GaP in F-43m, (111) surface, 18.9 Å slab, with a stepped cut in a cell of 7.71 × 7.71 Å at 60°, on one of the slab's two faces, for the P atom 1.17 Å below the outermost atom by r2SCAN (remark: may depend on the slab's thickness) -> Bader charge -0.89 e, shortest P-Ga distance 2.39 Å
SiC(100) slab in F-43m, #216, 19.6 Å slab, cut between atomic planes 1.09 Å apart, with Si outermost on one side and C on the other, reconstructed in a cell of 4.35 × 4.35 Å, on the side cut with Si outermost, for the Si atom 2.18 Å below the outermost atom by r2SCAN (remark: may depend on the slab's thickness) -> Bader charge 2.75 e, shortest Si-C distance 1.881 Å
BP in F-43m, (100) surface, 18.1 Å slab, cut between atomic planes 1.13 Å apart, with P outermost on one side and B on the other, reconstructed in a cell of 3.21 × 6.41 Å, on the side cut with B outermost, for the B atom 2.01 Å below the outermost atom by r2SCAN (remark: may depend on the slab's thickness) -> Bader charge 0.54 e, shortest B-P distance 1.947 Å
GaAs(111) slab in F-43m, #216, As atom 1.27 Å beneath the outermost atom on one side of a stepped slab, thickness 19.6 Å, in-plane cell 8.02 Å × 8.02 Å, cell angle 60° by r2SCAN (remark: may depend on the slab's thickness) -> Bader charge -0.74 e, shortest As-Ga distance 2.482 Å
NiSi2 in Fm-3m, (100) surface, fluorite-type structure, 16.2 Å slab, with a stepped cut in a cell of 5.38 × 5.38 Å, for the Si atom 0.89 Å below the outermost atom by r2SCAN -> Bader charge 0.30 e, shortest Si-Ni distance 2.218 Å
LiF in Fm-3m, (111) surface, 16.1 Å slab, with a stepped cut in a cell of 5.64 × 5.64 Å at 60°, on one of the slab's two faces, for the outermost F atom by r2SCAN (remark: a lower structure may be missing; may depend on the slab's thickness) -> Bader charge -0.91 e, shortest F-Li distance 1.819 Å